First-principles data

Compound & Space group & Functional & Result \\
\hline
Li$_{3}$V$_{2}$O$_{5}$ (lithium vanadium oxide) & P$\bar{1}$ & r2SCAN+U & energy of formation -2.5 eV/atom \\
intermetallic CrCo$_{4}$Al$_{3}$ & Im$\bar{3}$m & DFT (PBE) & largest atomic moment 1.76 μB; magnetisation 0.38 T; size of the spin polarisation at Fermi level 99 %; lead of parallel spins over the best other order 103 meV per magnetic atom \\
MoSI & F$\bar{4}$3m & HSE06 with spin-orbit coupling & excess of the least direct gap over the band gap by HSE06 with spin-orbit coupling 0.19 eV; narrowing of HSE06's band gap by spin-orbit coupling 0.06 eV \\
LaB$_{2}$N$_{3}$ & Cm & r2SCAN meta-GGA & volume 12 Å³/atom \\